DFT results

Crystal; Space group; Case; Method; Result
Cr2 Hf2 N5 Zr1; R-3m, No. 166; neutral hafnium-on-chromium antisite (Hf_Cr), 40-atom cell; r²SCAN; "N(E) within ~0.4 eV of EF 0.292 states/eV per atom; spin polarization P close to the Fermi level 3.49 %; total spin magnetic moment of the cell 18.6 μB; maximum spin magnetic moment on a single atom 2.580 μB"
Ba1 Ga4 Ir2 Rh1; R-3m, No. 166; cobalt dopant on an iridium site (Co_Ir), 1 in 8; GGA-PBEsol; N(E) within ~0.4 eV of EF 0.459 states/eV per atom
N4 Y3 Zr2; P-3m1, No. 164; neutral vacant zirconium site (Va_Zr), 36-atom cell; GGA-PBEsol; N(E) within ~0.4 eV of EF 0.437 states/eV per atom
S1 Se3 Te2 Zr3; P3m1, No. 156; scandium dopant on a zirconium site (Sc_Zr) (site 3 of 3), 1 in 12; rev-vdW-DF2; N(E) within ~0.4 eV of EF 0.223 states/eV per atom